Computed values

With HSE06, we obtain for monoclinic C9H17NO6 [P21] an ε_inf of 2.44, an optical refractive index of 1.56, a refractive index anisotropy (Δn) of 0.076, a sub-gap reflectivity R of 0.048 and an optical polarizability of 19.6 Å³ per formula unit. Calculations on Zr4C2SbSe [P-6m2] with r2SCAN yield a resistivity at 300 K with current parallel to a of 28 micro-ohm cm and a ρ (I ∥ c) at 300 K of 91 micro-ohm cm. With r2SCAN+U, we obtain for CaZnNiF6 [P42nm] a 298 K rms displacement ⟨u_c²⟩^(1/2) of fluorine atoms of 0.100 Å and a √⟨u_⊥c²⟩ of F at 298 K of 0.124 Å. With r2SCAN+U, we obtain for monoclinic CoFeGe2O6 [C2/c] (T/K = 300) an a-axis lattice thermal conductivity of 6.8 W/m·K, a κL along b of 6.6 W/m·K and a lattice thermal conductivity along the c axis of 10 W/m·K. Calculations on orthorhombic MgCd2S3 (magnesium cadmium sulfide) [Cmc21] with HSE06 yield an ε_inf of 4.58, an optical refractive index of 2.14, a refractive index anisotropy (Δn) of 0.016, a sub-gap reflectivity R of 0.132 and an optical polarizability of 19.0 Å³ per formula unit. Calculations on hexagonal Zr5CuBi3 intermetallic [P63/mcm] with r2SCAN yield a resistivity at 300 K with current parallel to a of 87 micro-ohm cm and a ρ (I ∥ c) at 300 K of 28 micro-ohm cm. With r2SCAN, we obtain for cubic GeO6Se2 [Pa-3] a Ge phonon band center of 277 cm⁻¹, a Se phonon band center of 257 cm⁻¹ and an O phonon band center of 471 cm⁻¹. With r2SCAN + spin-orbit coupling, we obtain for ThAs2 [Pnma] (remark: The undoped crystal's own electrons and holes change the coefficient by 10 μV/K or more up to 10²⁰ per cm³ at 300 K, up to 10²⁰ at 600 K and up to 10²⁰ at 900 K, and the second set's often at heavier doping and lower temperature too. Those values hang on the overlap, and on giving electrons and holes the same relaxation time. r2SCAN can close a real gap. HSE06 gives these bands no gap) a σa/τ (undoped, 300 K) of 16 ×10¹⁸ per Ω m s, a σa/τ (undoped, 600 K) of 19 ×10¹⁸ per Ω m s, a σa/τ (undoped, 900 K) of 23 ×10¹⁸ per Ω m s, a b-axis electrical conductivity per relaxation time σ/τ of the undoped material at 300 K of 12 ×10¹⁸ per Ω m s, a b-axis electrical conductivity per relaxation time σ/τ of the undoped material at 600 K of 16 ×10¹⁸ per Ω m s and a b-axis electrical conductivity per relaxation time σ/τ of the undoped material at 900 K of 23 ×10¹⁸ per Ω m s. With r2SCAN, we obtain for tetragonal FLaS [P4/nmm] a highest phonon frequency ω_max of 398 cm⁻¹, a highest LO phonon frequency at Γ of 395 cm⁻¹, a phonon band centre of 198 cm⁻¹, a Debye temperature ΘD based on the mean phonon frequency ⟨ω⟩ of 379 K, a widest gap in the phonon density of states of 0 cm⁻¹ and a ZPVE of 36.8 meV atom⁻¹. With r2SCAN+rVV10 and r2SCAN, we obtain for hexagonal CdClHO [P63mc] a maximum thickness-shear electromechanical coupling coefficient k² of 14.5 %, a maximum e31,f of a clamped film of 0.71 C/m² and a maximum harvesting FOM (e31,f)²/(ε_0ε_r) of 7.1 GPa. Calculations on c-BN with r2SCAN yield a fixed-lattice el-ph contribution to dE_g/dT at 300 K of -0.12 meV/K, an electron-phonon zero-point renormalization of the band gap (fixed lattice) of -420 meV and a constant-volume vibrational band-gap renormalisation at 300 K of -431 meV. Calculations on rhombohedral Gd6MoO12 (gadolinium molybdenum oxide) [R-3] with r2SCAN and HSE06 yield a highest polar longitudinal optical phonon frequency of 682 cm⁻¹. With r2SCAN + spin-orbit coupling, we obtain for holes in the valence band of trigonal As2BaO6 [P-31m] a peak τ-scaled power factor σS²/τ at 300 K of 24 ×10¹⁰ W/(m K² s), a peak τ-scaled power factor σS²/τ at 600 K of 26 ×10¹⁰ W/(m K² s) and a peak τ-scaled power factor σS²/τ at 900 K of 26 ×10¹⁰ W/(m K² s). Calculations on orthorhombic BaSrMgAs2 (barium strontium magnesium arsenide) [Cmc21] (T/K = 600) with r2SCAN+rVV10 yield an a-axis lattice thermal conductivity of 1.4 W/m·K, a κL along b of 0.73 W/m·K and a lattice thermal conductivity along the c axis of 1.1 W/m·K. Calculations on triclinic GeMnO5Pr [P-1] with r2SCAN+U yield an rms atomic displacement of praseodymium per Cartesian direction at 298 K of 0.070 Å, an rms atomic displacement of manganese per Cartesian direction at 298 K of 0.067 Å, an rms atomic displacement of germanium per Cartesian direction at 298 K of 0.064 Å and an rms atomic displacement of oxygen per Cartesian direction at 298 K of 0.083 Å. With HSE06 + spin-orbit coupling, we obtain for holes in Zn2HfO4 [C2/m] a Seebeck coefficient at 900 K and a carrier concentration of 1e+18 cm⁻³ of 826 μV K⁻¹, a Seebeck coefficient at 900 K and a carrier concentration of 1e+19 cm⁻³ of 628 μV K⁻¹, a Seebeck coefficient at 900 K and a carrier concentration of 1e+20 cm⁻³ of 431 μV K⁻¹ and a Seebeck coefficient at 900 K and a carrier concentration of 1e+21 cm⁻³ of 246 μV K⁻¹.